First-principles data

Formula & System & Method & Remark & Integrated IR absorption intensity per cell, polarised along the surface normal [km/mol] \\
\hline
amorphous SiO2 with 4.1 OH per nm² & band of the Si-O stretch of OH bonded to Si (mixed with the antisymmetric Si-O stretch of O bonded to two Si; the lower in wavenumber of 2 such; one mode per cell) at the reacting site after the step O-H* + O-Si(nPr)Cl2* → (O)2Si(nPr)Cl* + HCl (earlier: Si(nPr)Cl3 binds at O-H and loses Cl as HCl), 1.5 nm² cell & r²SCAN+rVV10 & not checked against measurements; one small patch, and a learned potential made the glass; the product may have lower forms & 110 \\